An In atom (bonded to 6 O; 3.07 Å from the defect) at interstitial H (charge -1; as H on metal; nearest metals Ga at 1.6 Å, In at 2.5 Å, In at 2.8 Å, In at 3.1 Å and Ga at 3.2 Å) in amorphous InGaZnO4 was studied in DFT (r2SCAN) (remark: such values missed their lab check, which had only other elements; a learned potential made the glass; usually not the lowest form at this charge), where its ¹¹⁵In quadrupolar coupling constant C_Q equals 184 MHz and its electric field gradient asymmetry parameter equals 0.77.